Computed values

compound, space group, case, functional, remark, result
bare TiN(100), -, "reaction [C4H9S]* + MoO2Br2 → Br* + [C4H9S]MoO2Br* at a full inhibitor layer of butanethiol (bound by BuSH → C4H9S* + ½ H2; 5.6 per nm²), less one molecule per cell,, 1.78 nm² cell, gas at 10 Pa", transition-state theory on rev-vdW-DF2//r2SCAN+rVV10, "not checked against measurements; a higher saddle may lie on the way; from a constrained structure, not a true saddle; in the adsorbed product the ligand only bridges to the surface; other bonds change too; the reference layer relaxed to a lower form; the top may be a constrained point on the way into the layer; with estimated vibrations", "lg(k_rev/s⁻¹), T = 400 °C -0.5"
clean (111) surface of platinum, -, "tetrakis(dimethylamido)hafnium adsorbed on a full inhibitor layer of butanethiol (bound by BuSH → C4H9S* + ½ H2; 5.4 per nm²), lateral cell area: 1.67 nm²", optB88-vdW//r2SCAN+rVV10, not checked against measurements, molecular adsorption energy (negative if bound) -0.82 eV
the gas-phase dissociative electron attachment e⁻ + TiCl3(NEtMe) → TiCl2(NEtMe)⁻ + Cl, -, -, PBE0-D3(BJ)//ωB97X-D3(BJ), not checked against measurements, thermochemical threshold at 0 K 2.88 eV
wurtzite AlN containing 4.17 at.% erbium relative to total cations, -, "stress-free, one Al46Er2N48 SQS, homogeneous ferroelectric reversal along the path through the layered-hexagonal nonpolar reference", DFT (PBEsol), the same calculation in r2SCAN+rVV10 missed its lab check; real films switch at far lower fields, "intrinsic Ec from the steepest slope of the path (forward) 26.3 MV/cm; intrinsic coercive field for backward switching, from the steepest slope of the energy path 26.2 MV/cm"
NH3 adsorbate on a GaAs(100)-(2×2) slab ending in As dimers that each hold one H atom, -, "undissociated, 0.78 molecules/nm²", r2SCAN+rVV10, not checked against measurements, adsorption energy E_ads (negative = exothermic) -0.34 eV
diamond cubic Si, Fd-3m, "Mn on Si's site, in its lowest form at each charge", r2SCAN meta-GGA, -, "relaxation volume of the defect with charge +1, electron chemical potential at the VBM 3.0 Å3; defect relaxation volume in charge state +1 at EF = E_CBM 0.2 Å3; strain derivative of the defect formation energy, dE_f/dε, for biaxial tension in the (001) plane, q = +1, EF at the VBM -23 meV/%; strain derivative of the defect formation energy under uniaxial tension along [110], charge state +1, Fermi level at the VBM -11 meV/%"
clean (111) surface of copper, -, "reaction CoCp2 → CoC5H5* + C5H5* (CoCp2 = bis(cyclopentadienyl)cobalt), lateral cell area: 0.88 nm²", optB88-vdW//r2SCAN+rVV10, r2SCAN+rVV10 missed its lab check on barriers; a higher saddle may lie on the way, "activation barrier relative to the adsorbed state 1.67 eV; transition-state level, with the zero of energy at the separated reactants 0.53 eV"
β-Si3N4(0001) functionalized with Si-H (6.0 nm⁻²) and NH (6.0 nm⁻²), -, "reaction Si-H* + BuSH → Si-SBu* + H2 (BuSH = butanethiol), at a gas pressure of 10 Pa, in a 1.50 nm² simulation cell", transition-state theory on HSE06-D3(BJ)//r2SCAN+rVV10, r2SCAN+rVV10 missed its lab check on sticking probabilities, "Arrhenius activation energy Ea with the adsorbed state as initial state, T = 250 °C 2.02 eV; log10 of the forward rate constant from the adsorbed state (s⁻¹) at 250 °C -7.8; lg(k_rev/s⁻¹), T = 250 °C -11.4; log10 of the fraction of impinging molecules that react at 250 °C -19.0"
"clean GaN(000-1) 2x2, Ga adatom model", -, "neutral Be atom on Ga's site, 1.05 nm² slab cell", RPBE//r2SCAN+rVV10, r2SCAN+rVV10 missed its lab check; may include the trapping of the dopant's carrier; the polar slab has an unscreened field, "segregation energy from the sixth atomic layer to an adatom's place (negative if favourable) -1.18 eV; subsurface segregation energy from layer 6 to layer 2, negative if favored -0.84 eV; segregation energy from the sixth to the fourth atomic layer, negative if favourable -0.26 eV"
amorphous InGaZnO4, -, "Ga atom (bonded to 4 O; 3.48 Å from the defect) at an O vacancy (charge +2; the missing O was bonded to 1 In, 2 Ga and 1 Zn; nearest metals Ga at 2.2 Å, Ga at 2.2 Å, In at 2.3 Å, Zn at 2.7 Å and In at 3.3 Å)", LAK on r2SCAN geometries, "such values missed their lab check; a learned potential made the glass; the sign means little, as η is near 1", NQCC C_Q for Ga-71 14.3 MHz
Os(0001) with a single Os adatom, -, -, r2SCAN+rVV10, -, "shortest distance to an Os atom at the transition state of the lowest-barrier hop 2.35 Å; Δz from the clean surface's topmost atom, at the saddle point of the hop with the lowest activation energy 1.84 Å; Bader charge at the saddle point of the lowest-barrier hop -0.11 e; magnitude of the adatom's Hirshfeld spin moment at the transition state of the lowest-barrier hop 1.42 Bohr magnetons"
zincblende ZnSe, -, Cr in an interstitial position, r2SCAN with HSE06 band edges, a lower state may be missing; less sure for a partly filled d or f shell; the host's gap may be too narrow, trap level Et − Ev (1+/2+) 0.74 eV; trap depth Ec − Et (1+/2+) 1.68 eV
HfZrO4, Pc, "vacancy of O next to interstitial H, polar orthorhombic phase, Hf and Zr in alternate (001) planes, charge -2, at a 3-fold site of O, C1 symmetry, local vibrational mode: the 2nd highest of 2", r2SCAN meta-GGA, -, harmonic vibrational wavenumber 1163 cm^-1; wavenumber ν̃ in the harmonic approximation for ²H on the defect's H site 831 cm^-1
non-crystalline In–Ga–Zn oxide with [In]:[Ga]:[Zn] = 1:3:6, -, "O atom (bonded to 1 Ga and 2 Zn; 3.85 Å from the defect) at an O vacancy holding one H (charge -1; as H on metal; the missing O was bonded to 1 Ga and 3 Zn; nearest metals Zn at 1.4 Å, Zn at 1.4 Å, Zn at 1.6 Å, Zn at 3.4 Å and Zn at 3.4 Å)", r2SCAN meta-GGA, "such values missed their lab check; a learned potential made the glass; metals trap two of the electrons, and in HSE06 such forms are almost never as stable as charge +1", oxygen-17 quadrupolar coupling C_Q 5.59 MHz; EFG tensor asymmetry 0.18
gas-phase reaction WOCl4 + H2 → W(O)HCl3 + HCl, -, -, PBE0-D3(BJ), not checked against measurements, "ΔH_rxn at 298 K 63.8 kJ mol⁻¹; reaction entropy ΔSr (298 K, 1 bar) 42 J/(mol K)"
"ordinary In-O bond in the near-interface region of a-SiO2 on a-InGaZnO4, model 2", -, "0.2 Å into the amorphous SiO2 from interface 2, total charge 0, reaction: In-O + H2 → In-H + H-O", r2SCAN+rVV10, one path at one site in one model; may include a change elsewhere in the stack; not checked against measurements, "forward activation energy 1.37 eV; reverse barrier 0.15 eV; energy difference between final and initial states, E_f − Ei 1.21 eV"
aqueous cleavage of the Si-Ge bond of Si(OSiH3)3-GeH3 (a cluster model of SiGe under its native oxide) by F⁻, -, "associative pathway, 3 additional explicit waters, etchant concentration 1 mol/L", PBE0-D3(BJ)/SMD//B3LYP-D4, this method missed its lab check, "G(reactant complex) − G(separated reactants) at 25 °C 43.1 kJ mol⁻¹; G(first intermediate, adduct) − G(separated reactants) at 25 °C 34.3 kJ mol⁻¹; ΔG‡(TS2) with respect to the separated reactants for Si–Ge bond scission at 25 °C 53.3 kJ mol⁻¹; G(INT2) − G(separated reactants) at 25 °C (bond broken, new group on the center) 31.1 kJ mol⁻¹; relative Gibbs energy of the third transition state (Si-O bond formation, 25 °C, separated reactants = 0) 53.2 kJ mol⁻¹; free-energy change for forming the third intermediate (cleaved bond, new group at the reaction centre) from the separated reactants at 25 °C 48.3 kJ mol⁻¹"
pristine ruthenium (0001) substrate, -, "surface Ru atom (bonded to 9 Ru, and to 2 N of the adsorbate; level with the adsorbate-free surface's top heavy atom) beside intact adsorbed N2O, coverage = 0.99/nm2", PBEsol ΔSCF on r2SCAN+rVV10 geometries, "at best metastable, as a reacted form is lower", binding energy Eb of the ruthenium 3d5/2 level with respect to the Fermi energy after calibration to one experimental line 279.90 eV; Ru 3d5/2 BE shift from the substrate signal -0.09 eV
Σ33 (441)[1-10] symmetric tilt grain boundary in rock-salt MgO, -, -, DFT (PBEsol), "from thin grains and few k-points, so it can be tenths of an eV off", highest occupied level relative to the bulk VBM 0.99 eV; lowest unoccupied level measured from the bulk CBM -0.96 eV
aqueous half-reaction [Fe(NH3)5(H2O)]³⁺ + e⁻ ⇌ [Fe(NH3)5(H2O)]²⁺, -, -, PBE0-D3(BJ)/SMD//B3LYP-D4 with 12 explicit outer waters, the method's mean absolute error on like measurements is 0.19 V, standard reduction potential vs. SHE 1.02 V
"polar orthorhombic (Pca21) ZrO2 with Gd on 6.25% of the cation sites, Ti on 3.12% of the cation sites and compensating vacancies on 1.56% of the O sites", -, "stress-free, one quasi-random Zr29Gd2TiO63 cell, uniform polarization reversal with the polar and spacer layers swapping roles", r2SCAN+rVV10, not checked against measurements, "energy barrier for polarization reversal 19.5 meV per formula unit; energy offset of the reversed-polarization state from the starting state, without dopant migration 7.4 meV per formula unit; ferroelectric polarization Ps along c, half of the total reversal 2P_s 46.7 μC/cm²"
clean (110) surface of molybdenum, -, "triethylaluminium adsorbed on a full inhibitor layer of (dimethylamino)trimethylsilane (bound by SiMe3(NMe2) → SiC5H14N* + ½ H2; 2.0 per nm²), less one molecule per cell,, lateral cell area: 1.54 nm²", transition-state theory on rev-vdW-DF2//r2SCAN+rVV10, not checked against measurements; with estimated vibrations, "activation energy for molecular desorption from the Arrhenius equation at 250 °C 2.32 eV; lg(k_des/s⁻¹), molecular desorption, T = 150 °C -7.7; lg(k_des/s⁻¹), molecular desorption, T = 250 °C -2.4; lg(k_des/s⁻¹), molecular desorption, T = 350 °C 1.2"
Si2Cl6 on clean W(110), -, "undissociated, 0.88 molecules/nm²", r2SCAN+rVV10, "this method missed its lab check; at best metastable, as a reacted form is lower in r2SCAN+rVV10", adsorption energy E_ads (negative = exothermic) -0.87 eV
polar Pca2₁ phase of Hf0.5Zr0.5O2 with 6.25 cat.% Sc and 6.25 cat.% Ta, -, "fully relaxed (zero stress), one Hf14Zr14Sc2Ta2O64 SQS realization, single ferroelectric domain, Voigt axes 1 ∥ long lattice vector and 3 ∥ P counted from fluorite", DFT-LDA, not checked against measurements, piezoelectric stress constant e33 -1.58 C/m2; piezoelectric stress constant e31 -1.34 C/m2; piezoelectric stress constant e32 -1.51 C/m2; piezoelectric stress constant e15 -0.20 C/m2; piezoelectric stress constant e24 0.74 C/m2